Simulation summary

| Formula | Symmetry | System | Method | Remark | Result |
|---|---|---|---|---|---|
| hexagonal Ti3In3Al2 | P-62m | - | r2SCAN+rVV10 | - | density of states N(E) averaged over approximately E_F ± 0.2 eV 0.805 states/eV per atom |
| monoclinic LaNb2O6(110) | C2/m | film thickness 3.7 Å | PBEsol | - | density of states N(E) averaged over approximately E_F ± 0.2 eV 0.445 states/eV per atom |
| orthorhombic Co4Ni | Immm | - | PBEsol | - | density of states N(E) averaged over approximately E_F ± 0.2 eV 1.101 states/eV per atom; spin polarization near E_F -72.64 %; maximum site-projected spin moment 1.626 μ_B |
| rhombohedral InGa4As2Sb3 | R3m | - | PBEsol | - | density of states N(E) averaged over approximately E_F ± 0.2 eV 0.030 states/eV per atom; Voigt–Reuss–Hill shear modulus 30.96 GPa; Hill Young's modulus E_H 78.22 GPa; single-crystal elastic constant C11 100.7 GPa; single-crystal elastic constant C12 34.99 GPa; single-crystal elastic constant C13 28.26 GPa |
| VMoSi | - | (10-10) slab, thickness: approx. 12 Å, indexing: ordered cell, substitution: Nb for outermost V | HSE06 | - | density of states N(E) averaged over approximately E_F ± 0.2 eV 0.527 states/eV per atom |
| hexagonal LaZnSi(11-20) | P6_3/mmc | film thickness 4.2 Å | r²SCAN | - | density of states N(E) averaged over approximately E_F ± 0.2 eV 0.980 states/eV per atom |
| tetragonal VO2(110) | I4/m | film thickness 14.1 Å | LDA | - | density of states N(E) averaged over approximately E_F ± 0.2 eV 0.412 states/eV per atom; spin polarization near E_F 94.89 %; maximum site-projected spin moment 1.079 μ_B |
| Sr4RhAg | - | (010) slab, thickness: approx. 14 Å, indexing: ordered cell, substitution: La for outermost Sr | HSE06 | - | density of states N(E) averaged over approximately E_F ± 0.2 eV 0.716 states/eV per atom |
| tetragonal MgSc5Zn4(110) | P4/mmm | film thickness 9.3 Å | r²SCAN | - | density of states N(E) averaged over approximately E_F ± 0.2 eV 1.142 states/eV per atom |
| PdNi | - | (11-20) slab, ~8 Å thick | GAM | - | density of states N(E) averaged over approximately E_F ± 0.2 eV 1.675 states/eV per atom; spin polarization near E_F -80.15 %; maximum site-projected spin moment 0.874 μ_B |
| Pd2Au4In3 | - | (001) film, about 8 Å thick (on the ordered crystal's own axes) | sX-LDA | - | density of states N(E) averaged over approximately E_F ± 0.2 eV 0.284 states/eV per atom |
| Ca3PdCu | P21/m | (010) surface, 8.3 Å film | GAM | - | density of states N(E) averaged over approximately E_F ± 0.2 eV 0.661 states/eV per atom |
| tetragonal MgY2Ga2 | P4/mbm | - | PBEsol | - | density of states N(E) averaged over approximately E_F ± 0.2 eV 0.709 states/eV per atom |
| tetragonal Ir4Rh5Ni | P4/mmm | - | PBEsol | - | density of states N(E) averaged over approximately E_F ± 0.2 eV 1.227 states/eV per atom; Voigt–Reuss–Hill shear modulus 188.4 GPa; Hill Young's modulus E_H 472.9 GPa; single-crystal elastic constant C11 601.6 GPa; single-crystal elastic constant C12 152.0 GPa; single-crystal elastic constant C13 230.1 GPa |
| tetragonal Ti2Nb2CN3(110) | P4mm | film thickness 6.5 Å | PBEsol | - | density of states N(E) averaged over approximately E_F ± 0.2 eV 0.455 states/eV per atom |
| tetragonal RhPt4Al5(110) | P4/m | film thickness 19.1 Å | HSE06 | - | density of states N(E) averaged over approximately E_F ± 0.2 eV 0.279 states/eV per atom |
| tetragonal Ti2WSi2(100) | P4/mbm | film thickness 9.7 Å | HSE06 | - | density of states N(E) averaged over approximately E_F ± 0.2 eV 0.571 states/eV per atom |
| rhombohedral Pt2PdNi4(11-20) | R3m | film thickness 5.3 Å | r2SCAN+rVV10 | - | density of states N(E) averaged over approximately E_F ± 0.2 eV 0.682 states/eV per atom; spin polarization near E_F -42.74 %; maximum site-projected spin moment 1.273 μ_B |
| tetragonal BaPd2Ag4 | I4/mmm | - | PBEsol | - | density of states N(E) averaged over approximately E_F ± 0.2 eV 0.342 states/eV per atom; Voigt–Reuss–Hill shear modulus 29.39 GPa; Hill Young's modulus E_H 79.93 GPa; single-crystal elastic constant C11 122.7 GPa; single-crystal elastic constant C12 100.9 GPa; single-crystal elastic constant C13 60.42 GPa |
| PtNi2Si4 | R-3m | (11-20) surface, 9.2 Å film | HSE06 | doubtful | density of states N(E) averaged over approximately E_F ± 0.2 eV 0.222 states/eV per atom |
| WPt3Cu2 | P4/mmm | - | MS-PBEl | - | density of states N(E) averaged over approximately E_F ± 0.2 eV 0.580 states/eV per atom |
| La5PSb4 | I4/mmm | - | HSEsol | - | density of states N(E) averaged over approximately E_F ± 0.2 eV 0.061 states/eV per atom |
| TiPtNiZn | I-4m2 | (100) surface, 7.6 Å film | r2SCAN+rVV10 | - | density of states N(E) averaged over approximately E_F ± 0.2 eV 0.718 states/eV per atom |
| BaSrPdGa | R3m | - | MVS | - | density of states N(E) averaged over approximately E_F ± 0.2 eV 1.043 states/eV per atom; average band velocity magnitude at E_F 2.921 10⁵ m/s |